Relaxed structures from a DFT study of Zn on Hf's site near the interface of amorphous HfO2 on amorphous InGa3Zn2O8

They can include metastable forms and reference structures, such as a clean host or a free molecule. Learned potentials proposed many of the starting structures, and made any amorphous part.

A periodic cell (Ga30Hf39In10O160Zn21, charge +4), relaxed in r2SCAN:
260
Lattice="11 0 0 0 11 0 0 0 25.96" pbc="T T T"
O 8.253 1.441 0.032
O 6.197 8.44 0.072
Ga 0.904 4.762 0.15
O 0.701 1.357 0.463
Ga 1.749 9.425 0.505
O 4.193 0.023 0.555
O 4.503 5.756 0.718
O 3.355 8.481 0.843
Zn 4.733 1.88 0.899
O 10.268 5.803 0.941
O 0.395 8.154 0.911
In 9.774 2.467 1.172
O 7.695 9.977 1.31
O 1.838 5.492 1.623
Zn 7.259 0.849 1.656
O 7.173 5.848 1.689
Zn 7.056 7.957 1.767
In 9.822 9.776 1.812
Zn 5.703 4.56 2.038
Ga 4.476 9.782 1.975
O 1.084 10.394 1.969
O 6.218 2.599 2.132
Ga 1.47 1.286 2.224
O 3.206 2.042 2.199
Ga 0.537 6.752 2.24
O 8.928 7.772 2.331
O 0.63 3.039 2.416
In 3.49 6.762 2.412
O 9.366 0.82 2.471
Ga 8.892 5.619 2.532
O 8.891 3.729 2.602
Zn 2.641 3.855 2.704
O 5.211 8.093 2.812
O 5.797 0.066 2.919
O 1.753 7.835 3.127
O 4.255 4.897 3.363
O 3.381 10.186 3.423
O 10.603 5.82 3.549
Zn 7.541 2.826 3.645
Zn 4.116 1.016 3.699
Ga 1.543 9.64 3.722
Ga 0.173 4.093 3.922
O 10.32 9.592 3.962
O 1.188 0.746 4.096
O 8.188 6.028 4.298
Ga 6.74 10.643 4.442
In 10.087 0.759 4.501
In 9.039 7.945 4.502
O 1.923 4.287 4.566
Ga 5.422 7.876 4.681
O 7.076 8.876 4.666
O 8.011 0.977 4.906
O 3.478 6.916 4.861
O 10.262 2.949 5.032
O 6.62 3.514 5.149
Ga 3.5 5.073 5.165
O 3.692 1.945 5.272
Ga 7.209 5.176 5.549
O 1.645 9.324 5.581
O 5.869 6.411 5.679
O 5.871 0.24 5.963
In 1.901 1.221 6.035
Ga 2.772 8.026 6.134
Zn 5.046 2.892 6.179
O 4.585 8.69 6.348
O 10.797 0.304 6.546
O 9.733 7.896 6.461
Ga 7.454 1.125 6.743
Zn 0.029 9.298 6.67
Ga 10.434 3.377 6.804
O 4.075 4.514 6.851
Ga 4.744 10.382 7.106
O 1.044 2.624 7.332
O 10.522 5.126 7.292
O 7.915 5.194 7.279
O 3.038 0.017 7.409
Zn 5.66 7.207 7.386
O 9.052 2.3 7.549
O 6.272 2.305 7.606
Ga 9.123 6.6 7.614
O 2.036 7.427 7.707
O 8.283 10.756 7.768
Ga 9.912 0.607 8.194
Zn 0.938 5.864 8.241
O 7.39 7.641 8.225
In 7.694 3.613 8.673
O 0.398 9.812 8.652
O 5.745 10.443 8.655
Ga 4.21 4.66 8.787
Ga 7.459 9.413 8.836
O 4.558 6.648 8.881
Ga 2.196 10.327 8.905
Zn 1.772 2.62 9.025
Zn 5.453 1.555 9.2
O 3.797 2.83 9.171
O 10.196 6.88 9.211
Ga 2.857 7.379 9.437
O 6.014 4.611 9.614
O 2.383 5.442 9.567
O 3.46 9.168 9.595
O 1.958 0.757 9.994
O 9.906 1.011 10.022
Ga 10.727 8.662 9.987
O 7.153 2.027 10.088
O 8.958 9.326 10.097
In 6.338 6.646 10.169
O 8.855 4.145 10.447
O 6.447 8.832 10.472
O 1.343 7.812 10.594
Ga 4.901 9.898 10.597
Ga 9.56 5.856 10.681
O 4.848 0.736 10.805
O 1.196 3.129 10.778
Ga 8.316 0.912 11.004
Zn 0.472 0.404 11.126
O 8.157 6.859 11.206
In 3.273 2.022 11.252
Ga 1.862 4.833 11.383
Zn 7.216 3.486 11.548
O 3.561 4.065 11.675
O 10.982 5.286 11.681
Ga 7.993 8.802 11.661
O 5.085 6.742 11.87
O 0.058 9.574 11.852
In 10.286 3.127 12.022
O 7.728 10.658 12.21
O 4.629 9.492 12.392
O 8.329 2.098 12.483
Ga 4.742 5.104 12.53
Ga 1.116 8.029 12.486
O 10.969 1.267 12.799
O 2.098 6.312 12.818
O 2.829 0.925 12.954
O 6.242 4.157 12.973
Zn 5.707 8.089 13.166
O 1.271 3.672 13.361
O 10.571 7.374 13.402
O 7.61 8.254 13.38
Zn 10.343 10.401 13.456
Zn 3.445 10.209 13.634
O 9.696 4.176 13.817
Hf 0.254 5.484 13.87
O 2.12 8.628 14.023
Hf 7.395 0.805 14.086
Hf 1.531 1.887 14.132
O 4.3 5.26 14.375
Zn 8.944 7.434 14.56
O 5.704 2.025 14.705
Hf 3.163 6.923 14.71
O 8.902 10.663 14.733
O 4.921 7.967 14.926
Hf 5.735 4.019 15.037
O 0.531 10.812 15.035
O 8.439 2.127 15.329
O 6.106 10.619 15.267
O 1.653 5.67 15.366
O 3.001 2.403 15.53
O 3.292 10.558 15.533
O 7.325 5.065 15.595
O 10.06 5.945 15.613
O 0.368 2.193 15.784
Hf 9.118 4.069 15.815
Hf 9.916 0.839 16.107
Hf 4.58 0.988 16.115
O 7.934 7.862 16.152
Hf 1.542 9.466 16.161
Hf 6.154 8.872 16.414
O 2.685 7.691 16.592
O 10.975 8.105 16.692
O 5.399 3.95 17.025
O 10.94 4.122 17.062
Hf 0.672 6.204 17.076
Hf 1.809 2.979 17.174
O 5.44 7.209 17.534
O 10.134 10.38 17.5
O 5.926 1.212 17.629
O 8.417 4.283 17.735
Hf 9.134 8.492 17.742
Hf 6.84 5.656 17.777
O 9.493 1.838 17.874
O 3.489 1.878 17.931
O 4.936 9.738 17.915
O 7.49 9.705 17.876
O 2.159 10.064 17.909
O 2.17 4.826 18.014
Hf 3.648 8.127 18.432
O 1.022 1.767 18.585
O 8.218 6.859 18.688
Hf 5.27 2.87 18.797
Hf 10.026 3.654 18.907
O 10.733 5.77 18.905
O 1.644 7.515 19.008
Hf 10.058 0.433 19.247
Hf 6.406 10.93 19.211
Hf 2.664 0.481 19.343
O 6.038 4.814 19.402
O 10.12 8.427 19.545
O 3.833 6.469 19.664
O 6.898 2.106 19.811
Hf 1.758 5.604 19.912
O 4.625 0.895 20.029
O 3.244 9.43 20.122
O 8.347 10.795 20.116
O 0.75 10.798 20.201
O 0.71 3.898 20.323
O 8.842 4.547 20.299
O 4.189 3.439 20.436
O 9.822 2.096 20.453
Hf 9.453 6.505 20.459
Hf 0.934 8.779 20.545
O 6.113 9.717 20.905
O 2.387 1.574 21.149
Hf 4.763 5.316 21.163
Hf 7.635 3.223 21.305
O 0.395 6.761 21.283
O 8.043 7.66 21.347
Hf 0.569 2.245 21.503
O 2.688 5.602 21.724
Hf 8.088 9.616 21.795
Hf 4.355 9.021 21.914
O 10.264 9.398 21.937
Hf 4.223 2.028 22.032
O 6.652 4.904 21.971
O 5.248 7.172 22.04
O 2.264 8.419 22.156
O 6.24 2.198 22.55
O 4.458 10.996 22.518
O 9.143 5.705 22.575
O 8.747 2.737 22.935
O 4.245 3.998 22.907
Hf 7.215 6.664 22.977
O 0.601 3.405 23.122
Hf 1.6 6.748 23.076
O 0.346 0.924 23.167
O 7.027 8.735 23.428
O 8.635 10.713 23.474
Hf 9.772 4.257 23.816
Hf 10.642 10.125 23.764
O 3.269 1.631 23.977
O 0.364 8.177 24.02
O 4.165 9.009 24.025
Hf 7.135 2.25 24.434
O 3.072 6.351 24.412
O 0.298 5.741 24.52
O 5.775 6.012 24.47
Zn 4.287 10.938 24.505
Hf 1.376 1.973 24.625
O 6.244 0.379 24.813
Hf 4.139 4.509 24.811
O 8.36 6.856 24.796
O 8.093 4.031 24.989
O 1.416 10.481 25.009
Hf 7.498 9.852 25.09
Hf 4.556 7.534 25.295
O 5.462 3.063 25.415
O 2.365 3.721 25.444
Hf 10.177 7.32 25.415
O 10.728 3.387 25.523
O 9.562 9.408 25.502
Zn 7.222 5.537 25.776

A periodic cell (Ga30Hf39In10O160Zn21), relaxed in r2SCAN:
260
Lattice="11 0 0 0 11 0 0 0 25.96" pbc="T T T"
O 8.293 1.501 0.004
Ga 0.897 4.773 0.13
O 6.167 8.453 0.081
O 0.708 1.402 0.496
Ga 1.746 9.457 0.475
O 4.173 0.019 0.572
O 4.492 5.745 0.727
O 3.34 8.482 0.849
Zn 4.741 1.866 0.912
O 10.257 5.818 0.93
O 0.411 8.158 0.88
In 9.814 2.474 1.168
O 7.732 9.993 1.284
Zn 7.29 0.867 1.632
O 1.82 5.501 1.612
O 7.164 5.837 1.696
Zn 7.041 7.961 1.777
In 9.815 9.791 1.807
Zn 5.68 4.556 2.019
Ga 4.467 9.783 1.979
O 1.082 10.387 1.971
O 6.209 2.607 2.119
Ga 1.471 1.29 2.219
O 3.206 2.044 2.213
Ga 0.522 6.768 2.223
O 8.946 7.774 2.33
O 0.645 3.059 2.444
In 3.469 6.761 2.405
O 9.386 0.843 2.481
Ga 8.887 5.631 2.514
O 8.926 3.743 2.601
Zn 2.62 3.856 2.711
O 5.196 8.083 2.821
O 5.789 0.053 2.912
O 1.737 7.817 3.143
O 4.234 4.901 3.366
O 3.377 10.169 3.44
O 10.596 5.839 3.543
Zn 7.529 2.87 3.592
Zn 4.119 1.007 3.7
Ga 1.547 9.623 3.712
Ga 0.151 4.112 3.92
O 10.315 9.604 3.974
O 1.191 0.75 4.101
O 8.189 6.03 4.296
Ga 6.744 10.634 4.416
In 10.093 0.773 4.499
In 9.046 7.941 4.485
O 1.894 4.311 4.589
Ga 5.413 7.865 4.682
O 7.074 8.867 4.661
O 8.021 0.946 4.92
O 3.491 6.91 4.877
O 10.253 2.962 5.042
O 6.615 3.533 5.106
Ga 3.483 5.062 5.16
O 3.699 1.96 5.263
Ga 7.214 5.175 5.544
O 1.634 9.306 5.581
O 5.894 6.424 5.698
O 5.864 0.218 5.939
In 1.918 1.247 6.025
Ga 2.763 8.014 6.136
Zn 5.066 2.898 6.167
O 4.575 8.681 6.351
O 9.727 7.896 6.456
O 10.812 0.315 6.556
Ga 7.442 1.085 6.736
Zn 0.016 9.309 6.66
Ga 10.444 3.385 6.809
O 4.084 4.524 6.843
Ga 4.744 10.374 7.097
O 1.06 2.645 7.324
O 10.532 5.136 7.294
O 7.93 5.179 7.274
O 3.037 0.011 7.398
Zn 5.655 7.216 7.397
O 6.306 2.295 7.57
O 9.085 2.303 7.568
Ga 9.119 6.602 7.615
O 2.037 7.416 7.714
O 8.302 10.743 7.77
Ga 9.916 0.617 8.199
O 7.397 7.634 8.229
Zn 0.931 5.865 8.275
O 5.77 10.403 8.613
In 7.69 3.587 8.668
O 0.398 9.8 8.652
Ga 4.209 4.652 8.777
Ga 7.445 9.409 8.845
O 4.55 6.644 8.881
Ga 2.196 10.324 8.896
Zn 1.771 2.643 9.029
Zn 5.459 1.524 9.177
O 3.777 2.849 9.152
O 10.201 6.886 9.21
Ga 2.854 7.375 9.45
O 6.012 4.606 9.588
O 2.373 5.448 9.597
O 3.46 9.164 9.58
O 1.949 0.76 9.976
O 9.907 0.991 10.033
Ga 10.721 8.675 10.005
O 7.168 2.03 10.084
O 8.946 9.319 10.117
In 6.33 6.632 10.176
O 8.863 4.145 10.44
O 6.428 8.825 10.478
O 1.339 7.821 10.601
Ga 9.558 5.855 10.677
Ga 4.871 9.88 10.659
O 4.838 0.704 10.786
O 1.15 3.131 10.772
Ga 8.306 0.916 11.011
Zn 0.483 0.43 11.14
In 3.303 1.995 11.221
O 8.151 6.848 11.184
Ga 1.849 4.803 11.419
Zn 7.216 3.464 11.543
O 3.55 4.027 11.69
O 10.974 5.306 11.692
Ga 7.962 8.794 11.68
O 5.082 6.691 11.862
O 0.078 9.59 11.855
In 10.27 3.133 12.03
O 7.698 10.663 12.211
O 4.542 9.391 12.392
O 8.341 2.092 12.496
Ga 4.739 5.069 12.532
Ga 1.132 8.03 12.495
O 10.975 1.277 12.816
O 2.107 6.312 12.822
O 2.811 0.927 12.935
O 6.241 4.126 12.974
Zn 5.694 8.056 13.186
O 1.281 3.704 13.344
O 10.586 7.395 13.41
O 7.598 8.227 13.376
Zn 10.368 10.399 13.468
Zn 3.457 10.212 13.643
O 9.704 4.183 13.822
Hf 0.245 5.506 13.881
Hf 7.405 0.796 14.09
Hf 1.551 1.92 14.116
O 2.111 8.615 14.051
O 4.302 5.243 14.377
Zn 8.924 7.441 14.549
O 5.715 2.018 14.707
Hf 3.174 6.92 14.719
O 8.918 10.665 14.731
Hf 5.741 4.01 15.05
O 4.918 7.943 14.959
O 0.538 10.802 15.048
O 8.45 2.124 15.336
O 6.12 10.608 15.269
O 1.655 5.668 15.372
O 3.015 2.421 15.511
O 3.298 10.565 15.536
O 7.333 5.05 15.597
O 10.066 5.941 15.621
O 0.376 2.203 15.761
Hf 9.136 4.069 15.829
Hf 9.932 0.842 16.107
Hf 4.596 0.98 16.124
O 7.939 7.866 16.162
Hf 1.559 9.457 16.163
Hf 6.155 8.854 16.432
O 2.697 7.676 16.606
O 10.985 8.106 16.699
O 5.397 3.938 17.029
O 10.954 4.119 17.073
Hf 0.679 6.204 17.092
Hf 1.819 2.985 17.166
O 10.118 10.379 17.498
O 5.95 1.212 17.615
O 5.463 7.19 17.554
O 8.431 4.276 17.738
Hf 9.129 8.486 17.745
Hf 6.842 5.634 17.805
O 9.512 1.839 17.873
O 3.497 1.87 17.904
O 4.93 9.725 17.916
O 7.488 9.694 17.891
O 2.147 10.081 17.902
O 2.18 4.827 18.015
Hf 3.664 8.096 18.458
O 1.042 1.77 18.566
O 8.221 6.848 18.697
Hf 5.272 2.845 18.813
Hf 10.047 3.655 18.92
O 10.734 5.771 18.911
O 1.641 7.519 18.996
Hf 6.403 10.93 19.212
Hf 10.062 0.427 19.25
Hf 2.684 0.482 19.334
O 6.066 4.774 19.418
O 10.118 8.426 19.542
O 3.827 6.456 19.673
O 6.914 2.101 19.808
Hf 1.773 5.623 19.925
O 4.638 0.914 19.992
O 3.247 9.437 20.115
O 8.352 10.802 20.117
O 0.761 10.797 20.186
O 0.731 3.897 20.312
O 8.867 4.539 20.315
O 9.858 2.088 20.443
O 4.192 3.434 20.45
Hf 9.45 6.508 20.471
Hf 0.934 8.781 20.539
O 6.117 9.722 20.895
O 2.397 1.566 21.143
Hf 4.735 5.321 21.18
Hf 7.602 3.252 21.299
O 0.392 6.768 21.275
O 8.036 7.669 21.345
Hf 0.587 2.253 21.507
O 2.654 5.58 21.744
Hf 8.081 9.622 21.795
Hf 4.354 9.042 21.925
O 10.266 9.417 21.917
O 6.639 4.922 21.978
O 5.242 7.178 22.033
Hf 4.224 2.018 22.058
O 2.263 8.421 22.144
O 6.244 2.188 22.544
O 4.439 10.998 22.528
O 9.137 5.742 22.588
O 8.742 2.751 22.905
O 4.253 3.991 22.92
Hf 7.206 6.681 22.986
O 0.6 3.417 23.112
Hf 1.608 6.744 23.072
O 0.328 0.94 23.164
O 7.003 8.749 23.415
O 8.634 10.706 23.475
Hf 9.767 4.266 23.794
Hf 10.653 10.124 23.756
O 3.247 1.651 23.985
O 0.333 8.167 23.983
O 4.155 8.989 24.023
Hf 7.144 2.261 24.438
O 3.056 6.341 24.424
O 0.291 5.752 24.509
O 5.761 6.02 24.472
Zn 4.275 10.934 24.524
Hf 1.362 1.958 24.649
O 6.256 0.383 24.837
Hf 4.133 4.501 24.81
O 8.331 6.916 24.817
O 8.064 4.077 24.93
O 1.433 10.47 24.955
Hf 7.493 9.844 25.105
Hf 4.545 7.54 25.299
O 5.461 3.06 25.417
O 2.353 3.725 25.447
Hf 10.17 7.335 25.4
O 10.702 3.423 25.5
O 9.58 9.422 25.488
Zn 7.216 5.563 25.78

A periodic cell (Ga30Hf39In10O160Zn21, net moment 2 μB), relaxed in r2SCAN:
260
Lattice="11 0 0 0 11 0 0 0 25.96" pbc="T T T"
Ga 0.915 4.76 0.123
O 6.174 8.438 0.056
O 0.813 1.292 0.391
O 4.193 0.001 0.622
Ga 1.756 9.418 0.557
O 4.499 5.761 0.71
O 3.346 8.463 0.846
Zn 4.771 1.841 0.938
O 10.288 5.799 0.905
O 0.396 8.155 0.904
In 9.759 2.493 1.153
O 7.729 9.955 1.302
Zn 7.315 0.848 1.648
O 1.833 5.472 1.61
O 7.169 5.84 1.7
Zn 7.041 7.962 1.787
In 9.797 9.767 1.827
Zn 5.699 4.554 2.026
Ga 4.485 9.795 2.02
O 1.071 10.387 2.004
O 6.222 2.614 2.114
Ga 1.486 1.267 2.235
O 3.204 2.039 2.225
Ga 0.524 6.742 2.229
O 0.599 2.979 2.364
In 3.481 6.755 2.402
O 8.969 7.737 2.354
O 9.403 0.84 2.464
Ga 8.882 5.639 2.542
O 8.921 3.747 2.613
Zn 2.659 3.849 2.683
O 5.196 8.084 2.826
O 5.788 0.057 2.939
O 1.742 7.813 3.123
O 4.252 4.914 3.36
O 10.611 5.788 3.528
O 3.375 10.155 3.473
Zn 7.521 2.862 3.603
Zn 4.114 1.001 3.722
Ga 1.551 9.613 3.739
Ga 0.153 4.053 3.865
O 10.299 9.607 3.984
O 1.197 0.747 4.119
O 8.207 6.026 4.323
Ga 6.746 10.635 4.432
In 10.095 0.766 4.501
O 1.901 4.261 4.528
In 9.032 7.95 4.506
Ga 5.401 7.868 4.691
O 7.066 8.865 4.668
O 8.024 0.951 4.921
O 3.47 6.893 4.885
O 10.267 2.943 5.03
O 6.606 3.54 5.105
Ga 3.468 5.042 5.146
O 3.7 1.964 5.276
Ga 7.207 5.176 5.555
O 1.614 9.275 5.59
O 5.891 6.43 5.701
O 5.864 0.221 5.947
In 1.916 1.264 6.039
Zn 5.065 2.903 6.181
Ga 2.756 7.996 6.15
O 4.564 8.679 6.347
O 9.719 7.904 6.47
O 10.817 0.32 6.564
Ga 7.444 1.089 6.743
Zn 0.01 9.313 6.683
Ga 10.441 3.395 6.797
O 4.066 4.525 6.835
Ga 4.738 10.373 7.097
O 1.058 2.668 7.323
O 10.526 5.144 7.289
O 7.922 5.183 7.284
O 3.027 0.003 7.395
Zn 5.652 7.22 7.402
O 6.311 2.301 7.57
O 9.088 2.311 7.564
Ga 9.111 6.605 7.622
O 2.023 7.417 7.728
O 8.306 10.748 7.776
Ga 9.917 0.626 8.205
O 7.391 7.638 8.235
Zn 0.917 5.867 8.291
O 5.771 10.397 8.602
In 7.687 3.589 8.673
O 0.392 9.809 8.663
Ga 4.202 4.655 8.775
O 4.54 6.643 8.878
Ga 7.437 9.415 8.851
Ga 2.194 10.328 8.903
Zn 1.76 2.658 9.034
O 3.764 2.858 9.146
Zn 5.462 1.511 9.172
O 10.195 6.892 9.214
Ga 2.846 7.378 9.46
O 6.006 4.609 9.589
O 2.361 5.454 9.608
O 3.456 9.166 9.583
O 1.944 0.77 9.974
O 9.906 1 10.04
Ga 10.712 8.686 10.015
O 7.171 2.033 10.084
O 8.937 9.325 10.127
In 6.323 6.636 10.177
O 8.86 4.151 10.445
O 6.418 8.83 10.484
O 1.33 7.831 10.607
Ga 9.549 5.863 10.681
Ga 4.857 9.878 10.682
O 4.836 0.7 10.784
O 1.128 3.138 10.774
Ga 8.302 0.918 11.012
Zn 0.486 0.449 11.15
In 3.312 1.994 11.207
O 8.142 6.852 11.188
Ga 1.839 4.803 11.425
Zn 7.205 3.462 11.539
O 3.538 4.023 11.694
O 10.967 5.32 11.697
Ga 7.946 8.796 11.688
O 5.073 6.689 11.857
O 0.079 9.607 11.858
In 10.258 3.14 12.024
O 7.689 10.672 12.214
O 4.509 9.37 12.399
O 8.338 2.096 12.5
Ga 4.733 5.069 12.521
Ga 1.129 8.044 12.498
O 10.975 1.292 12.831
O 2.101 6.326 12.825
O 2.81 0.945 12.933
O 6.234 4.127 12.973
Zn 5.684 8.053 13.193
O 1.282 3.728 13.344
O 10.58 7.413 13.411
O 7.586 8.238 13.384
Zn 10.358 10.405 13.466
Zn 3.452 10.225 13.643
O 9.702 4.191 13.821
Hf 0.237 5.524 13.877
Hf 7.405 0.805 14.083
Hf 1.562 1.948 14.107
O 2.101 8.623 14.064
O 4.291 5.248 14.368
Zn 8.91 7.453 14.541
O 5.719 2.024 14.703
Hf 3.168 6.926 14.713
O 8.908 10.672 14.734
Hf 5.725 4.016 15.04
O 4.908 7.946 14.972
O 0.514 10.782 15.052
O 8.461 2.135 15.334
O 6.111 10.617 15.271
O 1.648 5.676 15.369
O 3.034 2.452 15.504
O 3.286 10.585 15.537
O 7.316 5.063 15.591
O 10.056 5.956 15.62
O 0.411 2.178 15.776
Hf 9.118 4.088 15.815
Hf 9.933 0.846 16.102
Hf 4.596 0.99 16.117
O 7.927 7.869 16.164
Hf 1.556 9.459 16.153
Hf 6.148 8.864 16.425
O 2.689 7.676 16.609
O 10.978 8.114 16.705
O 5.393 3.948 17.024
O 10.949 4.12 17.057
Hf 0.673 6.212 17.084
Hf 1.825 2.99 17.163
O 10.095 10.385 17.501
O 5.958 1.223 17.609
O 5.457 7.205 17.561
O 8.424 4.282 17.731
Hf 9.12 8.49 17.739
Hf 6.834 5.647 17.793
O 9.513 1.841 17.874
O 3.496 1.867 17.893
O 4.921 9.742 17.919
O 7.477 9.696 17.899
O 2.13 10.084 17.905
O 2.176 4.833 18.015
Hf 3.658 8.106 18.45
O 1.047 1.791 18.589
O 8.221 6.852 18.694
Hf 5.276 2.855 18.8
Hf 10.042 3.659 18.903
O 10.733 5.774 18.905
O 1.634 7.526 18.997
Hf 6.389 10.943 19.201
Hf 10.036 0.424 19.251
Hf 2.684 0.487 19.324
O 6.052 4.793 19.406
O 10.11 8.438 19.542
O 3.825 6.482 19.682
O 6.916 2.12 19.802
Hf 1.771 5.63 19.921
O 4.643 0.939 19.98
O 3.237 9.447 20.113
O 8.33 10.803 20.129
O 0.739 10.812 20.197
O 0.724 3.904 20.313
O 8.863 4.545 20.299
O 9.836 2.094 20.442
O 4.175 3.452 20.428
Hf 9.448 6.508 20.46
Hf 0.926 8.787 20.524
O 6.084 9.739 20.919
O 2.41 1.558 21.138
Hf 4.743 5.323 21.164
Hf 7.628 3.246 21.299
O 0.387 6.777 21.272
O 8.029 7.665 21.34
Hf 0.59 2.24 21.465
O 2.653 5.583 21.738
Hf 8.066 9.616 21.806
Hf 4.328 8.991 21.919
O 10.247 9.399 21.934
Hf 4.247 2.046 22.02
O 6.649 4.918 21.966
O 5.244 7.171 22.044
O 2.258 8.422 22.133
O 6.261 2.185 22.535
O 4.532 10.988 22.456
O 9.144 5.715 22.581
O 8.757 2.745 22.918
O 4.263 3.99 22.907
Hf 7.224 6.668 22.987
O 0.375 0.91 23.141
O 0.61 3.398 23.089
Hf 1.612 6.74 23.065
O 7.027 8.734 23.427
O 8.635 10.714 23.473
Hf 10.62 10.137 23.749
Hf 9.772 4.258 23.806
O 3.277 1.573 23.902
O 0.39 8.203 24.019
O 4.127 9.025 24.011
Hf 7.156 2.245 24.443
O 3.075 6.348 24.396
O 0.303 5.741 24.489
O 5.781 6.017 24.468
Hf 1.421 2.004 24.563
Zn 4.318 10.935 24.579
O 6.269 0.378 24.82
Hf 4.178 4.515 24.8
O 8.364 6.885 24.805
O 8.1 4.058 24.967
Hf 7.495 9.842 25.13
O 1.391 10.516 25.082
Hf 4.549 7.554 25.285
O 5.467 3.045 25.408
O 2.388 3.727 25.41
Hf 10.192 7.331 25.397
O 10.764 3.365 25.505
O 9.575 9.406 25.483
Zn 7.236 5.562 25.787
O 8.314 1.466 25.948
